Simulation summary

| Formula | Space group | Case | Theory | Calculated energy band gap [eV] |
|---|---|---|---|---|
| SnSi5C6 | P3m1 | under biaxial strain of +2.4% in the (0001) plane | GFN1-xTB (tight binding) | 2.0 |
| Mg3ZnO4 | P3m1 | - | GW (G₀W₀@PBEsol) | 3.9 |
| HfZr | P-6m2 | - | MS2 | 0.0 |
| CdZn5S6 | Cm | - | DFT-PBE | 1.8 |